DFT results

With SCAN, we obtain for tetragonal barium manganese arsenide (BaMn2As2) [I4/mmm] a magnetic moment per atom of 0.00 μB per atom.

Calculations on tetragonal Mn2FePtPd2 [P4mm] (+1.5% [110] uniaxial strain) with r2SCAN (remark: not the ground state) yield a magnetic moment per atom of 2.12 μB per atom.